Simulation summary

HISS gives the (110) surface of GaNa$_4$I$_5$ in C2/m (film thickness 8.6 Å) a valence band maximum below the vacuum level of 6.2 eV.